DFT results

When H_N in AlN (charge state 0, off-center H resembling a vacancy-interstitial pair, defect density 1e20 cm⁻³, directional average) is calculated with PBEsol (partly with r²SCAN force constants) + T-matrix and Boltzmann transport (remark: the same calculation in r2SCAN missed its lab check), the lattice thermal conductivity suppression (1 − κ_L/κ_L,0) at 300 K is 60 % and the defect contribution to the thermal resistivity at 300 K is 4.8 m K/kW.